Simulation summary

According to DFT-r2SCAN, monoclinic AuBaO2 [C2/m] has a bulk modulus B of 81 GPa.
At the r2SCAN+rVV10 level, BaHoAgSe3 [Cmcm] shows a bulk modulus B of 52 GPa.